Calculated properties

compound  symmetry  case  theory  remark  result
rutile SnO2  -  defect pair of a gallium substitutional on tin and a zinc substitutional on tin, charge -2, spin 1/2, about Cs symmetry, nucleus: Zn with 6 O at 2.04 to 2.29 Å, part of the defect, 2.29 Å from the atom with the most spin  HSE  the isotropic part lacks core polarization  principal ⁶⁷Zn hyperfine value (smallest in size) -4.91 MHz; principal ⁶⁷Zn hyperfine value (middle in size) -5.07 MHz; principal ⁶⁷Zn hyperfine value (largest in size) -5.65 MHz
gaseous Cr(CO)4(OH2)  -  name: aquatetracarbonylchromium  binary-encounter-Bethe (BEB) theory on Hartree-Fock orbitals with an ωB97M-V threshold  not checked against measurements; its ionization threshold is unsure  total electron-impact ionization cross section at 8 eV 0.190 Å²; total electron-impact ionization cross section at 10 eV 0.778 Å²; total electron-impact ionization cross section at 12 eV 1.40 Å²; total electron-impact ionization cross section at 15 eV 2.17 Å²; total electron-impact ionization cross section at 20 eV 4.45 Å²; total electron-impact ionization cross section at 30 eV 9.49 Å²
Sb at the Σ7 (21-30)[0001] symmetric tilt grain boundary in hcp Ru  -  most stable site, one solute atom per 0.61 nm²  r²SCAN  -  shortest Sb-Ru distance from the solute 2.69 Å; Bader charge of the Sb solute 0.37 e; Voronoi volume of the Sb solute 17.5 Å³
amorphous GeSe2  -  reaction Ge-Se + H2S → Ge-SH + H-Se of one molecule with one Ge-Se bond, at one 2.4 Å bond picked for a low transition state, with the attacked Ge bonded to 4 Se, and the leaving Se to 2 Ge at an angle of 81° to the bond, with the molecule beside it, before it reacts  r2SCAN+rVV10  a learned potential made the glass  Bader charge of the attacked Ge 0.99 e; Bader charge of the leaving Se -0.51 e; Bader charge of the molecule's S 0.04 e; Bader charge of the transferred H 0.00 e
adlayer of acac on Al/Cu-terminated θ-CuAl2(101)  -  1.88 nm² cell, acac: acetylacetonate  optB88-vdW//rev-vdW-DF2  not checked against measurements  mean formation energy per adsorbate (0.5 per nm², against CH4(g), H2O(g) and H2(g)) 3.06 eV; mean formation energy per adsorbate (1.1 per nm², against CH4(g), H2O(g) and H2(g)) 3.06 eV; mean formation energy per adsorbate (1.6 per nm², against CH4(g), H2O(g) and H2(g)) 3.08 eV; mean formation energy per adsorbate (2.1 per nm², against CH4(g), H2O(g) and H2(g)) 3.11 eV; mean formation energy per adsorbate (3.2 per nm², against CH4(g), H2O(g) and H2(g)) 3.30 eV
h-BN  -  defect pair of a boron-on-nitrogen antisite defect and a boron-on-nitrogen antisite defect, at the measured lattice, charge +1, spin 1/2, about Cs symmetry, nucleus: N with 3 B at 1.33 to 1.44 Å, 2.73 Å from the atom with the most spin  DD-PBE0 on HSE06 geometries  -  isotropic ¹⁴N hyperfine coupling a 3.11 MHz; axial ¹⁴N hyperfine coupling b (A∥ = a + 2b) 5.20 MHz; quadrupole coupling eQVzz/h of ¹⁴N -1.11 MHz; net spin on the atom (in its Voronoi cell) 0.093 electrons
Ni3Si  Pm-3m  Au migration by the vacancy mechanism, on Ni's site, paired with a vacancy of Ni  RPBE on r2SCAN geometries  not checked against measurements  solute-vacancy binding energy (positive if they attract) 0.36 eV
Si(110) covered with hydrogen except at the reacting site  -  band of the bend of GeH bonded to two Ge and two Si (2 modes per cell) at the reacting site after the step GeH3* → GeH* + H2(g) (at two bonded surface atoms (Ge-GeH3 and Ge-H)), 1.3 nm² supercell  r2SCAN+rVV10  not checked against measurements; the product may have lower forms  infrared intensity (per cell, field normal to the surface) 0.2 km/mol
CuAu-I ordered InGaAs2  P-4m2  S on As's site next to interstitial H, In and Ga in alternate (001) planes (the real alloy is mostly random), charge 0, atom: In with 1 S at 2.57 Å and 3 As at 2.61 to 2.63 Å, 2.6 Å from the defect  r2SCAN ΔSCF  such values missed their lab check, which had only other elements; one k-point can split like atoms by about 0.3 eV  core-level In 3d binding-energy shift (relative to the perfect crystal) 0.28 eV; initial-state part of the In 3d shift (relative to the perfect crystal) 0.20 eV; final-state (screening) part of the In 3d shift (relative to the perfect crystal) 0.08 eV
Al  Fm-3m  one argon atom captured by a single vacancy, Ar at a site neighboring 12 Al  PBEsol on rescaled r2SCAN geometries  not checked against measurements; the small cell strains the interstitial, raising its energy  binding energy of interstitial Ar to the vacancy (positive if they attract, without zero-point energy) 3.36 eV; binding energy of interstitial Ar to the vacancy (positive if they attract, with zero-point energy from r2SCAN) 3.36 eV
bond scission in CHCHCHCHC* to give CHCHC* and C2H2* on ZrSi2(021) with Si termination (axis convention c < a < b)  -  -  harmonic transition-state theory on optB88-vdW//rev-vdW-DF2  the same calculation in rev-vdW-DF2 missed its lab check on barriers  log10 of the forward rate constant in s⁻¹ (200 °C) 4.7; log10 of the forward rate constant in s⁻¹ (300 °C) 6.0; log10 of the forward rate constant in s⁻¹ (400 °C) 6.9; log10 of the backward rate constant in s⁻¹ (300 °C, per site at unit coverages) 1.7
HfO2  Pca21  polar orthorhombic structure with a > c > b, (001) plane sheared in the [100] direction, all other stresses relaxed to zero  r²SCAN  past the peak, where the crystal may have given way  true shear stress (at 7.9% shear strain) 5.30 GPa
attack of HF(aq) that breaks the Si–N bond of Si(NH2)2(OH)-NHSiH3 (a cluster representing silicon nitride)  -  associative pathway, 6 additional explicit waters, etchant concentration 1 mol/L  ωB97M-V/SMD//B3LYP-D4  this method missed its lab check; probably overstates the barrier, as another protonated group would leave first; ωB97M-V's Si-N barriers are far below those from measured etch rates  Gibbs energy barrier at 25 °C (largest rise from the reactants or any minimum reached first) 35.9 kJ/mol; log10 of the Eyring rate per bond in s⁻¹ (25 °C, 1 mol/L of etchant) 6.5
thermal ALD process for TiN with Ti(CH3)Cl3 as the first precursor and (CH3)3CNH2 as the second reactant on N- and Ti-co-terminated TiN(100)  -  doses: 10 Pa for 2 s then 100 Pa for 10 s, with 5 s purges  a mean-field microkinetic model on r2SCAN+rVV10//rev-vdW-DF2 (worse than guessing on published processes)  this model missed its lab check; the model lacks some of a nitride's states, so a lack of growth may be false; growth from the precursor alone may be false; the model has no sink for the precursor's carbon, so any that stays limits growth; no growth of TiN, with solid C favoured; that may be false, as this functional puts deposition too far uphill  net N growth per cycle (200 °C) 0.00 atoms/nm²; net Ti growth per cycle (200 °C) 0.00 atoms/nm²; net N growth per cycle (300 °C) 0.00 atoms/nm²; net Ti growth per cycle (300 °C) 0.00 atoms/nm²; net N growth per cycle (400 °C) 0.028 atoms/nm²; net Ti growth per cycle (400 °C) 0.029 atoms/nm²
amorphous indium-zinc oxide (1:1 In:Zn)  -  In atom (bonded to 6 O at 2.12 to 2.36 Å), defect-free quenched configuration #6  r²SCAN  such values missed their lab check, which had only other elements; a learned potential made the glass  quadrupole coupling C_Q of ¹¹⁵In 183 MHz; field-gradient asymmetry η 0.54
Al at the coincidence interface of Ir(111) with Al-terminated α-Al2O3(0001)  -  substituting on the most open Ir site, one solute atom per 0.77 nm², matched at 3:1 surface cells, rotated by 30°, Al2O3 strained by -1.1% and -1.1%  r²SCAN  not checked against measurements; an idealized interface, with no sites tried inside the Al2O3; the cell's two interfaces act on each other across the thin layer  segregation energy from a substitutional site in bulk Ir (negative if bound) -0.22 eV
hydrogen adatom on the (211) face of iridium with a pre-existing adlayer of 1.6 2,4-pentanedionate ligands per nm²  -  1.82 nm² cell, acac: acetylacetonate  rev-vdW-DF2  the layer has a lower arrangement that the search missed; the search may have missed a lower arrangement of the layer  shortest bond from adsorbate H to surface Ir 1.80 Å
InGaZnO4 in the amorphous state  -  reaction Ga-O + HBr → Ga-Br + H-O of one molecule with one Ga-O bond, at one 1.89 Å bond picked as typical, with the attacked Ga bonded to 5 O, and the leaving O to 2 Ga, 1 Zn and 1 In at angles of 97°, 99° and 136° to the bond, in the product  r2SCAN+rVV10  a learned potential made the glass; other bonds change too; the molecule falls apart with no barrier; the attacked bond doesn't fully break  Bader charge of the attacked Ga 1.93 e; Bader charge of the leaving O -1.32 e; Bader charge of the molecule's Br -0.59 e; Bader charge of the transferred H 0.62 e
ordered Hf0.5Zr0.5O2  Pc  defect pair of a carbon substitutional on oxygen and a tantalum substitutional on hafnium, polar orthorhombic phase, Hf and Zr in alternate (001) planes, charge 0, spin 1/2, on the O site with 2 Hf and 1 Zr at a mean 2.11 Å, about C1 symmetry, nucleus: Ta with 1 C at 1.97 Å and 6 O at 2.04 to 2.26 Å, part of the defect, 1.97 Å from the atom with the most spin  HSE  transition-metal guests' couplings missed their lab check; this charge is never the stable one; much of the isotropic part may be the PAW potential's error; the PAW potential made test molecules' isotropic parts too large; the orbital term is left out, and may be large; the isotropic part lacks core polarization; in a test radical the isotropic part was over 25% off the all-electron value  isotropic ¹⁸¹Ta hyperfine coupling a -77.2 MHz
CO2* on bixbyite Y2O3(111) fluorinated with 3.1 bridging F per nm²  -  associative (non-dissociative) adsorption at 0.52 nm⁻²  HSE06-D3//r2SCAN+rVV10  not checked against measurements  adsorption energy (negative if bound) -1.37 eV
beta-Ga2O3  C2/m  Ca on Ga's site next to Fe on Ga's site, charge -1, spin 5/2, on the Ga site with 6 O at a mean 2.00 Å and the Ga site with 6 O at a mean 2.00 Å, about C1 symmetry, nucleus: O with 1 Ga at 1.80 Å, 1 Fe at 1.88 Å and 1 Ca at 2.21 Å, 1.88 Å from the atom with the most spin  DD-PBE0 on HSE06 geometries  -  isotropic ¹⁷O hyperfine coupling a -15.5 MHz; axial ¹⁷O hyperfine coupling b (A∥ = a + 2b) -1.96 MHz; quadrupole coupling eQVzz/h of ¹⁷O -4.43 MHz; net spin on the atom (in its Voronoi cell) 0.186 electrons
bare (111) face of Cu2O  -  C atom (bonded to H, 2 C and Ru, and to Cu of the surface; one of 2 alike) of intact adsorbed Ru(EtCp)2, adsorbate coverage of 0.81 per nm²  PBEsol ΔSCF on r2SCAN+rVV10 geometries  not checked against measurements; another termination may be more stable; the surface is metastable, as it has a lower form  core-level C 1s binding-energy shift (relative to C bonded to H, 2 C and Ru in gaseous Ru(EtCp)2, a mean over 2 such atoms) 0.29 eV
amorphous In-Ga-Zn oxide (In:Ga:Zn = 3:2:1)  -  Zn atom (bonded to 4 O at 1.88 to 2.19 Å), defect-free, quenched sample 7  r²SCAN  such values missed their lab check; a learned potential made the glass  quadrupole coupling C_Q of ⁶⁷Zn 32.1 MHz; field-gradient asymmetry η 0.69
fluorinated α-phase Al2O3(0001) with 10.2 F per square nanometre  -  top Al atom (originally bonded to 3 F and 3 O) carrying 1 Me2amd (the surface has 1 F fewer; Me2amd = N,N'-dimethylacetamidinate), surface: rebuilt, cell area: 1.37 nm²  r2SCAN+rVV10  the surface has many rebuilt forms, and lower ones may exist  outward displacement of the Al atom 0.10 Å; number of the Al atom's remaining bonds to the surface 5